formula; symmetry; case; method; ionization potential [eV]
(010) Cd3Zn2S3Te2 surface; Cm, monoclinic; 8.3 Å film; vdW-DF2; 5.95
(010) Sr2PbSnO6 surface; P21/c, monoclinic; 8.8 Å film; r2SCAN+rVV10; 6.28